First-principles data

r2SCAN meta-GGA run on SrBiSbO6 in P-31c, No. 163, 300 K finished: phonon thermal conductivity (κph) = 6.7 W m⁻¹ K⁻¹, isotopically pure lattice thermal conductivity = 6.7 W m⁻¹ K⁻¹, lattice contribution to the thermal conductivity with 100 nm grains = 4.2 W m⁻¹ K⁻¹, lattice thermal diffusivity αL = 3.2 mm²/s, constant-volume volumetric heat capacity ρc_v = 2.10 MJ/(m³ K), anharmonic phonon linewidth as a percentage of phonon frequency (weighted by heat capacity) = 1.2
HSE06 hybrid DFT run on ZnBeGe2N4 in I-4 finished: clamped-ion dielectric permittivity ε(∞) = 5.04, refraction index = 2.25, refractive index anisotropy (Δn) = 0.028, reflectance in the transparent region below the gap = 0.147, optical polarizability = 11.2 Å³ per formula unit
HSE06 + SOC run on Ba3Bi2Te2S4 in R-3m, No. 166, positive charge carriers (holes) finished: Seebeck coefficient (1e+18 cm⁻³ doping, 600 K) = 78 uV/K, Seebeck coefficient (1e+19 cm⁻³ doping, 600 K) = 232 uV/K, Seebeck coefficient (1e+20 cm⁻³ doping, 600 K) = 82 uV/K
r2SCAN+rVV10 run on Sr5P8 in C2/m, No. 12, 300 K finished: ω at 50% κph accumulation (100 nm grains) = 70 cm-1, ω at 90% κph accumulation (100 nm grains) = 134 cm-1